Simulation summary

HSE06 predicts that Al3B2As5 [#160] (-1.2% biaxial strain in the (10-10) plane) has a calculated E_g^dir of 1.148 eV, an E_strain of 3.683 meV atom⁻¹ and a direction-averaged in-plane stress σ_ip (positive for tension) of -2.611 GPa. LDA (VWN) predicts that Te2As2S [#166] (at 2 GPa) has a calculated E_g^dir of 0.314 eV. M06-HF predicts that Cs2YbCl4 [#139] (remark: 4f levels left out) has a calculated E_g^dir of 10.68 eV. evGW0@r2SCAN gives Na3In2GaO6 [P-31m] a calculated E_g^dir of 4.330 eV. LMBJ predicts that CuGaCl4 [#82] (+2% biaxial strain in the (001) plane, other dimensions held) has a calculated E_g^dir of 2.726 eV. DSH predicts that Ba2LuVO6 [Fm-3m] has a calculated E_g^dir of 3.706 eV. HSE06 predicts that Sc2InGaN4 [#12] has a calculated E_g^dir of 3.018 eV. HSE06 gives SrOF [#12] (on the lattice of CaOF) a calculated E_g^dir of 6.368 eV. HSE03 predicts that PbCdSSe [R3m] has a calculated E_g^dir of 1.370 eV. HSE06 predicts that MgPb5SSe5 [P2/m] (+3% biaxial strain in the (001) plane) has a calculated E_g^dir of 0.855 eV, an E_strain of 10.98 meV atom⁻¹ and a direction-averaged in-plane stress σ_ip (positive for tension) of 2.061 GPa. r2SCAN gives InAsO4 [#63] (on the lattice of InVO4) a calculated E_g^dir of 2.256 eV. revPBE0 gives SiSe2 [#72] (at 2 GPa) a calculated E_g^dir of 3.591 eV.